First-principles data

| crystal | symmetry | case | theory | result |
|---|---|---|---|---|
| Si2 Y3 | P4/mbm | aluminum substituting for silicon (Al_Si), x_Al = 6.25% | HSE06 | electronic density of states near the Fermi level (within about 0.4 eV) 0.614 states/eV per atom |
| Pb7 S5 Se2 | C2/m | - | HISS+SOC | calculated largest energy gap near the Fermi level 0.320 eV; calculated ε(lowest unoccupied) − ε(highest occupied) 0.320 eV |